Calculated properties

- LiBa2CoH6 (space group P-3m1): r2SCAN meta-GGA mean atomic volume 12.6 Å³ per atom